Calculated properties

According to r2SCAN+rVV10, polar orthorhombic (Pca21) ZrO2 with Ti on 6.25% of the cation sites ((111) film at 0% biaxial strain, one quasi-random Zr30Ti2O64 cell) has a volume per cation of 33.59 Å^3, an average anion off-centring along the polar direction, relative to the fluorite sites of 0.281 Å and an average in-plane stress (positive = tensile, negative = compressive) of -0.3 GPa.

At the r2SCAN+rVV10 level, polar orthorhombic (Pca21) ZrO2 with Lu on 12.5% of the cation sites and compensating vacancies on 3.12% of the O sites (stress-free, one quasi-random Zr28Lu4O62 cell, lowest unconstrained path found for polarization reversal in 32 formula units) shows a volume per cation site (TS) of 34.21 Å^3 and a calculated band gap E$_g$ (at the transition state) of 4.14 eV.